Simulation summary

* SnF2 in P41212, +1.6% uniaxial strain along [100]: LDA (remark: doubtful: it includes the strain energy of another functional's geometry) energy difference ΔE with respect to the unstrained lattice 1.907 meV per atom
* ilmenite NaBiO3 in R-3, at 1.5 GPa: PBEsol theoretical lowest direct band-gap energy E_dir 1.260 eV
* CuZnO₂ in F4̄3m: PBE calculated density 5.574 g/cm³, average nearest-neighbor distance ⟨dNN⟩ 1.972 Å, a-axis length 9.154 Å
* SOD-MgO: r²SCAN bulk modulus B0 105 GPa [measured: MgO (phase not stated): bulk modulus 163.9 GPa (single crystal, 173 K, from single-crystal elastic constants)]